Calculated properties

formula	system	theory	remark	binding energy Eb of the carbon 1s level with respect to the vacuum level of the surface without adsorbates (calibrated to one measured line) [eV]
surface-hydroxylated m-HfO2(-111) (2.3 OH_t and 2.3 OH_br per nm²)	C atom (bonded to 2 H and O, and to O of the surface) of intact adsorbed HCHO, areal coverage of 0.76 per square nanometer	PBEsol ΔSCF on r2SCAN+rVV10 geometries	its lab check passed, but had no case like this; a bond of the surface opens	292.33